Simulation summary

## Al3AsSeS2 (space group Pm, no. 6), gap: HSE06, wavelength: 589, thickness: 500
r2SCAN with independent particles and HSE06's gap, where absorption reaches 1 per μm results
remark: 1.41 eV above the gap
photon energy at which the absorption coefficient reaches 1 μm⁻¹: 3.41 eV

## Hg3Sb2OF6 (space group C2, no. 5)
r2SCAN with independent particles and HSE06's gap, where absorption reaches 1 per μm results
remark: by direct transitions alone, 0.04 eV above the indirect gap
photon energy at which the absorption coefficient reaches 1 μm⁻¹: 3.08 eV